First-principles data

| Formula | Space group | Method | Density-of-states mass of conduction electrons [m_e] | Conduction band effective density of states Nc at 300 K [cm⁻³] | Spacing of the two lowest conduction bands in the spin channel of the CBM [eV] | Effective mass of a hole (m*h) [m_e] | Hole DOS mass mdh [m_e] | Nv at 300 K [cm⁻³] |
|---|---|---|---|---|---|---|---|---|
| MnScCl5 | C2/c | r2SCAN+U+rVV10 | 9.9 | 7.8e+20 | 0.03 | 11 | 9.3 | 7.1e+20 |